CaSc5Zn6 (Immm) / r²SCAN / permittivity at 633 nm (ε1) 0.64 / permittivity at 633 nm (ε2) 16
CsClO3 (R3m) / r²SCAN / mean Bader basin volume (Cs) 35.7 Å³ / mean Bader basin volume (Cl) 12.1 Å³ / mean Bader basin volume (O) 16.8 Å³
Mg3Pd12Bi (P4/mmm) / r²SCAN (remark: metallic, and in good metals electrons carry most of the heat) / bulk over shear modulus 3.38 / longitudinal sound speed 4.41 km/s / transverse sound speed 2.03 km/s / mean sound speed 2.29 km/s / Debye temperature 272 K / minimum lattice thermal conductivity 0.75 W/(m K)
BaPtAuAs2 (P4/nmm) / r²SCAN / interband ε2 (0.5 eV) 37 / interband ε2 (0.75 eV) 28 / interband ε2 (1 eV) 32 / interband ε2 (1.25 eV) 24 / interband ε2 (1.5 eV) 19 / interband ε2 (2 eV) 10
Sc4Ti2Si3C3 (C2/c) / r²SCAN / volume 15.1 Å³ per atom
Zr5Ru6Zn (Immm) / r²SCAN / mean Bader charge (Zr) 1.56 e / mean Bader charge (Ru) -1.32 e / mean Bader charge (Zn) 0.14 e
Y2MgC (P63/mmc) / r²SCAN / log moment slope with log volume 0.27 / hydrostatic bulk modulus 53.0 GPa
HfZrPd (I4mm) / r²SCAN / wavelength (dip in reflectance) 450 nm / reflectance (dip in reflectance) 55 %
Sr3Mn2IrO9 (P-3m1) / r2SCAN+U / reflectance (450 nm) 28 % / reflectance (550 nm) 27 % / reflectance (633 nm) 35 % / reflectance (650 nm) 36 %
V12MnGe3 (Pmmm) / r²SCAN / site moments (Mn) -2.10 μB
CrBe12 (I4/mmm) / r²SCAN / states at the Fermi level per eV per atom of its element (Cr 3d) 0.81
Ca4AgIn3 (P4/mmm) / r²SCAN / permittivity at 633 nm (ε1) -9.1 / permittivity at 633 nm (ε2) 9.2
Ca3Ga5 (Cmcm) / r²SCAN / unscreened plasma energy of free electrons 2.92 eV / least unscreened plasma energy over polarisations 2.06 eV / lowest plasmon 12.97 eV / sunlight absorbed by an opaque piece 44 % / daylight through a 10 nm film 18 % / width of hyperbolic range 0.00 eV
C16H36Ag2N8O8 (P-1) / HSE / computed least direct gap 5.02 eV / computed band gap with spin-orbit coupling 4.98 eV
C8H18N2O9 (P2/c) / r2SCAN+rVV10 shifted to the HSE06 gap / refractive index at 589 nm (at 58° from a) 1.48 / refractive index at 589 nm (along b) 1.62 / refractive index at 589 nm (at 27° from c) 1.65
Y3Ni7Zn2 (R-3m) / r²SCAN / interband ε2 (0.5 eV) 112 / interband ε2 (0.75 eV) 79 / interband ε2 (1 eV) 52 / interband ε2 (1.25 eV) 32 / interband ε2 (1.5 eV) 29 / interband ε2 (2 eV) 20